First-principles data

DFT-PBE predicts that Co3Ir3MoTi (P-4m2) (-1% biaxial strain in the (001) plane) has a density of states within about 0.2 eV of the Fermi energy of 0.688 states/eV per atom, an E_strain of 4.031 meV per atom and an avg. in-plane stress (+ = tension) of -4.811 GPa.
DFT-PBEsol gives Pd2Ni2GeSi3 (Pm) (+3% biaxial strain in the (001) plane, other dimensions held) a density of states within about 0.2 eV of the Fermi energy of 0.299 states/eV per atom, an E_strain of 25.91 meV per atom and an avg. in-plane stress (+ = tension) of 9.611 GPa.
PW91 gives GePbCSn (P3m1) a density of states within about 0.2 eV of the Fermi energy of 0.308 states/eV per atom.
DFT-PBE predicts that alpha-Ti (P63/mmc) (+2.4% biaxial strain in the (0001) plane, other dimensions held) has a density of states within about 0.2 eV of the Fermi energy of 1.146 states/eV per atom, an average vF of 2.629 10⁵ m/s, an E_strain of 15.74 meV per atom and an avg. in-plane stress (+ = tension) of 5.541 GPa.
DFT-r2SCAN gives NbTaTiC3 (I4mm) (+1% uniaxial strain along [110]) a density of states within about 0.2 eV of the Fermi energy of 0.316 states/eV per atom, an E_strain of 2.005 meV per atom and a uniaxial tensile stress (negative in compression) of 6.056 GPa.
AM05 gives HfTiCN (R3m) a density of states within about 0.2 eV of the Fermi energy of 0.311 states/eV per atom and an average vF of 6.457 10⁵ m/s.
DFT-PBEsol predicts that cubic perovskite PaBaO3 has a density of states within about 0.2 eV of the Fermi energy of 0.654 states/eV per atom, a spin polarization P close to the Fermi level of 85.22 %, a shear modulus (VRH average) of 21.08 GPa, an isotropic Young's modulus in the Voigt–Reuss–Hill (VRH) scheme of 59.78 GPa, a C11 of 221.0 GPa and a C12 of 72.03 GPa.
DFT-PBEsol gives ordered Ta1.5Nb1.5Sn (Pmm2) (-2% uniaxial strain along [100]) a density of states within about 0.2 eV of the Fermi energy of 1.064 states/eV per atom, an E_strain of 6.163 meV per atom and a uniaxial tensile stress (negative in compression) of -5.791 GPa.